| Formula | Symmetry | Method | Result |
|---|---|---|---|
| rubidium hexabromostannate | I4/m | r2SCAN+rVV10 | hull distance 0.0 meV/atom; E_coh per atom 2.96 eV atom⁻¹; mass density 4.30 g/cc; formation energy E_f calculated with spin–orbit coupling (SOC) -1.395 eV atom⁻¹ |
| Mg2Cr2O7 | C2/m | r2SCAN+U | hull distance 80 meV/atom; mass density 3.41 g/cc |